Simulation summary

1. SnNiCuAu (Pmn2₁): DFT (PBEsol) electronic density of states near the Fermi level (within about 0.2 eV) 0.458 states/eV per atom
2. CdSnCl4 (C2/m): optB88-vdW theoretical band gap E_g 2.85 eV
3. SnAl₂CdO₆ (P3̄m1), -1.5% (0001) biaxial strain: r2SCAN+D3(BJ) theoretical band gap E_g 0.00 eV
4. FePtAs (P-62m), -1.2% biaxial strain in the (0001) plane: DFT (PBE) cell parameter a 7.293 Å, lattice parameter c 2.903 Å, ρ 12.14 g/cm^3, mean nearest-neighbour distance 2.488 Å, minimum first-shell distance around Fe 2.497 Å, distance from Fe to its farthest first-shell neighbor 2.903 Å